Formula; Case; Method; Remark; Result
am-Al₂O₃ with a surface OH concentration of 7.2 per nm²; F atom (bonded to Ta, and to Al of the surface) of intact adsorbed TaF5, areal coverage of 0.90 per square nanometer; HSE06 ΔSCF on r²SCAN+rVV10 geometries; "not checked against measurements; one small patch, and a learned potential made the glass; the surface is metastable, as it has a lower form; a bond of the surface opens"; F 1s core-level binding energy shift ΔE_B referenced to F in the 1.88 Å F–Ta bond of the free TaF₅ molecule -2.38 eV
amorphous Si₂N₂O network; one N2 molecule, at one cell's bottleneck, in a ring of 6 Si, 5 N and 1 O atoms, centred 1.88 Å from the nearest atom of the undisturbed glass, closest contact N to O 2.18 Å, at the transition state; r²SCAN+rVV10; "a learned potential made the glass; for the intact gas, which may also react with the glass"; "net AIM charge on the molecule -0.17 e; bond distance within the molecule 1.126 Å; largest atomic displacement u_max (glass atoms only) 0.45 Å; strain energy of the glass network 0.96 eV"